Calculated properties

Compound; Space group; System; Method; Remark; Result
titanium-doped Hf0.5Zr0.5O2 in the polar Pca2_1 phase, Ti on 12.5% of cation sites; -; biaxially strained (-2%) (111) film, single Hf14Zr14Ti4O64 SQS, coherent polarization reversal through the tetragonal structure; r²SCAN+rVV10; the tetragonal structure is distorted; "mean travel of the anions relative to the cations 0.599 Å; effective charge of an anion over its travel -1.98 e"
InMe3 adsorbed on bare GaP(110); -; coverage 0.80 per nm², intact; rev-vdW-DF2//r²SCAN+rVV10; "the same calculation in r2SCAN+rVV10 missed its lab check; partly dissociated, with a bond stretched by over 18%; at best metastable, as a reacted form is lower in r2SCAN+rVV10"; adsorption energy (negative if bound) -1.37 eV
amorphous phase of InGaZnO4 (270 K/ps quench); -; O atom (neighbours Ga at 1.81 Å (which has 4 O), Zn at 1.95 Å (5 O), In at 2.14 Å (5 O)), defect-free quenched configuration #6, spectral broadening 1 eV, measured ZnO peak used as the energy calibration standard; LAK with a full core hole on r²SCAN geometries; "such values missed their lab check; a learned potential made the glass"; "onset of the O K-edge absorption (where the cross-section reaches 0.25 Mb) 531.75 eV; centroid of the O K-edge absorption (over 528 to 548 eV) 538.62 eV; peak energy of the O K-edge absorption (1st of 2 peaks) 533.6 eV; peak energy of the O K-edge absorption (2nd of 2 peaks) 538.7 eV"
monoclinic HfO2; P21/c; Sn on Hf's site next to W on Hf's site, charge 0, spin 1, about C1 symmetry, nucleus: W with 7 O at 2.02 to 2.19 Å, part of the defect and with the most spin; PBEsol on HSE06 geometries; "transition-metal guests' couplings missed their lab check; the orbital term is left out, and may be large; the isotropic part lacks core polarization"; axial ¹⁸³W hyperfine coupling b (A∥ = a + 2b) -9.33 MHz
pristine (0001) facet of α-phase Al2O3; -; "surface Al atom (bonded to 3 O, and to C of the adsorbate; 0.3 Å above the adsorbate-free surface's top heavy atom) beside intact adsorbed CF2, surface coverage 0.73 nm⁻²"; PBEsol ΔSCF on r²SCAN+rVV10 geometries; "its lab check passed, but had no case like this; its calibration, in a metal, may not carry over; at best metastable, as a reacted form is lower"; core-level Al 2p3/2 binding energy (from the vacuum level of the adsorbate-free surface, calibrated to one measured line) 78.54 eV
fluorinated m-ZrO2(-111) with 18.0 F/nm²; -; "reaction Zr* + 4 F* + 3 CH3SH(g) → Zr vacancy + ZrF(SCH3)3(g) + 3 HF(g) at a top Zr atom (originally bonded to 6 F; already out on the surface, 6.4 Å from its lattice site), on a reconstructed surface, cell area 1.33 nm²"; HSE06-D3(BJ)//r²SCAN+rVV10; "r2SCAN+rVV10 missed its lab check on which materials etch; the surface has many rebuilt forms, and lower ones may exist; the surface is metastable, as it has a lower form"; overall reaction energy per atom removed 4.93 eV
Al2O3 on In0.5Ga0.5As(110); -; "As atom (bonded to 1 Si at 2.42 Å, 1 Ga at 2.49 Å and 1 In at 2.67 Å; bonded to the added Si; 0.6 Å into the In0.5Ga0.5As from the interface) at a Ga dangling bond (backed by three As) with Si in place of the Ga (charge +1; spin moment 1 μB; 1.0 Å into the In0.5Ga0.5As from the interface) in a stack"; PBEsol ΔSCF on HSE06 geometries; "atoms' shifts narrowly missed their lab check; one small model of the interface; the alloy is an ordered stand-in"; "initial-state part of the As 3d shift (relative to the same atom without the defect) 0.62 eV; final-state (screening) part of the As 3d shift (relative to the same atom without the defect) -0.09 eV"
pristine (110) face of RuO2; -; ordered monolayer of the amine C12H27N (R-NH2 → RNH2*, R = dodecyl), areal density 2.55 nm⁻², 1-molecule supercell; r²SCAN+rVV10 on rev-vdW-DF2 geometries; "not checked against measurements; r2SCAN+rVV10's magnetism here may be an artefact"; work function of the uncoated surface 5.60 eV
the reaction O2* → 2 O* on Ru(10-15) precovered with 1.2 dmpd per nm²; -; 1.69 nm² cell, dmpd: 2,4-dimethylpentadienyl; rev-vdW-DF2; this method missed its lab check on clean surfaces' barriers; reverse activation barrier from the separately adsorbed products 3.55 eV
reaction Zr(CH3O)(MeCp)2(CH3)* + H* → Zr(CH3O)(MeCp)2* + CH4* on Si-terminated ZrSi2(021) (axes c < a < b); -; -; RPBE//rev-vdW-DF2; this method puts whole depositions too far uphill; reaction energy (each species adsorbed separately) -0.14 eV
clean GaAs(111)A-2×2; -; neutral Be atom on Ga's site, 1.66 nm² cell; r²SCAN+rVV10; a carrier lies partly on the slab's underside; "mean length of the Be atom's bonds to the host (in the top atomic layer) 2.23 Å; mean length of the Be atom's bonds to the host (in the third atomic layer) 2.29 Å; mean length of the Be atom's bonds to the host (in the fifth atomic layer) 2.28 Å"
the aqueous cleavage of the Si-C bond of SiF3-CH2NH2 (a cluster model of a low-k film, as made or after a plasma) by acid hydrolysis with H3O⁺; -; 3 further explicit waters, etchant at 1 mol/L, associative path; r²SCAN-D4/SMD//B3LYP-D4; "this method missed its lab check; the change with temperature is unreliable"; "log10 of the Eyring rate per bond in s⁻¹ (80 °C, 1 mol/L of etchant) -4.4; log10 of the Eyring rate per bond in s⁻¹ (160 °C, 1 mol/L of etchant) -1.4"
cubic aluminium phosphide; -; Ba replacing Al; DD-RSH-CAM; this method missed its lab check on levels; emission width at 300 K (hole capture at charge -1) 0.32 eV
the aqueous oxidation of the Si-H bond of Si(OH)3-H by H2O2 with F⁻; -; 3 further explicit waters, etchant at 1 mol/L, its parts already together, multistep oxidation; DLPNO-CCSD(T)/CBS//B3LYP-D4 plus ωB97M-V/SMD solvation; this method missed its lab check; "Gibbs energy of the reactant complex relative to the separated reactants (25 °C) 6.9 kJ/mol; Gibbs energy of the first transition state relative to the separated reactants (Si-O forms and 3 H transfers, 25 °C) 87.4 kJ/mol; Gibbs energy of the intermediate relative to the separated reactants (adduct, 25 °C) 49.7 kJ/mol; Gibbs energy of the second transition state relative to the separated reactants (H-O forms, Si-H breaks, O-O breaks and H transfer, 25 °C) 90.3 kJ/mol; Gibbs energy of the product complex relative to the separated reactants (25 °C) -451.7 kJ/mol"
Si-Cl cleavage reaction between the HF2⁻ anion and halogen-etched silicon in aqueous media (cluster model: Si(SiH3)3-Cl); -; microsolvated by 4 extra waters, 1 mol/L etchant, associative route; ωB97M-V/SMD//B3LYP-D4; "this method missed its lab check; rough, as its top isn't a saddle"; "gas-phase electronic part of the Gibbs energy barrier at 25 °C -102.8 kJ/mol; continuum solvation part of the Gibbs energy barrier at 25 °C 65.3 kJ/mol; zero-point part of the Gibbs energy barrier at 25 °C 7.6 kJ/mol; thermal enthalpy part of the Gibbs energy barrier at 25 °C 2.0 kJ/mol; entropic (-TΔS) part of the Gibbs energy barrier at 25 °C 48.5 kJ/mol"
dissociation step Al(CH3CH(CH2)CH3)Cl_ads → Al(CH3CH(CH2)CH3)_ads + Cl_ads at the Al/Ru-terminated (110) face of RuAl; -; -; optB88-vdW//rev-vdW-DF2; this method puts whole depositions too far uphill; reaction energy (each species adsorbed separately) 0.11 eV